{"compound": "RuFe2AlC", "space_group": "#123", "method": "optPBE-vdW", "magnetic moment [μ_B/atom]": 0.6}
{"compound": "Co2B (dicobalt boride)", "space_group": "#194", "method": "r²SCAN", "magnetic moment [μ_B/atom]": 0.8, "experiment": "Co2B (I4/mcm): saturation moment per atom = 0.507 μB (printed per 3d atom)"}
{"compound": "Mn4Pt2CuAg", "space_group": "#21", "system": "+3% biaxial strain in the (001) plane", "method": "HISS", "remark": "doubtful: the result may have an error that comes from the set-up or the analysis", "magnetic moment [μ_B/atom]": 0.0}
{"compound": "NaAg3VTe4", "space_group": "#215", "method": "r²SCAN", "magnetic moment [μ_B/atom]": 0.1}
{"compound": "GdZnAsO", "space_group": "P4/nmm", "method": "v2-sregTM", "magnetic moment [μ_B/atom]": 1.7}
{"compound": "Ir7Fe2", "space_group": "#162", "method": "HSE", "remark": "not the ground state", "magnetic moment [μ_B/atom]": 0.9}
{"compound": "Cs2InCrBr6", "space_group": "#225", "method": "r²SCAN+rVV10", "remark": "not the ground state", "magnetic moment [μ_B/atom]": 0.3}
{"compound": "CeIrSn3", "space_group": "#107", "system": "on the lattice of CeIrGe3", "method": "GGA-PBEsol", "magnetic moment [μ_B/atom]": 0.1}
{"compound": "Li14MnCuO9", "space_group": "P3", "system": "+3% biaxial strain in the (0001) plane, other dimensions held", "method": "r²SCAN+rVV10", "remark": "doubtful: the cells may be in different spin or electronic states, so their differences needn't come from the stated change", "magnetic moment [μ_B/atom]": 0.2}
{"compound": "EuNiSnGe2", "space_group": "#107", "system": "on the lattice of CaNiSnGe2", "method": "GGA-PBEsol", "magnetic moment [μ_B/atom]": 1.4}
{"compound": "Fe2As2O7", "space_group": "#14", "method": "AM05", "magnetic moment [μ_B/atom]": 0.7}
{"compound": "W2CrMn", "space_group": "#225", "system": "on the lattice of V2CrMn", "method": "GGA-PBEsol", "magnetic moment [μ_B/atom]": 0.0}